Calculated properties

- hexagonal titanium carbosilicide (space group P6_3/mmc, #194), hydrogen trapped by the carbon vacancy: DFT (r2SCAN) (remark: not checked against measurements) log10 of the vacancies per host atom needed to trap half of the H (100 °C) -17.2, log10 of the vacancies per host atom needed to trap half of the H (400 °C) -9.6, log10 of the vacancies per host atom needed to trap half of the H (800 °C) -6.1